DFT-LDA run on Ti2NbGe2 in No. 127 (remark: doubtful: it includes the strain energy of another functional's geometry) finished: formation energy from the elements = -0.69 eV per atom
r2SCAN meta-GGA run on SnMnCrO6 in P312 finished: formation energy from the elements = -1.97 eV per atom
PET-OMat-S+D3(BJ) (machine-learned potential) run on Ba2Au4Sn2SeS5Te2 in No. 1 finished: formation energy from the elements = -0.70 eV per atom
MS2 run on Zr2MoSi2 in No. 127 (remark: doubtful: it includes the strain energy of another functional's geometry) finished: formation energy from the elements = -0.76 eV per atom